Computed values

Compound  System  Method  Remark  S–T gap E_singlet − E_triplet (without ZPVE) [eV]
gaseous ZrF(NMe2)  name: (dimethylamido)fluorozirconium  PBE0-D3(BJ)//ωB97X-D3(BJ)  the singlet is spin-contaminated, so the true gap may differ much; a ground state's spin is unsure  0.08
gaseous RhF2(NH2)  name: amidodifluororhodium  PBE0-D3(BJ)//ωB97X-D3(BJ)  a ground state's spin is unsure  0.10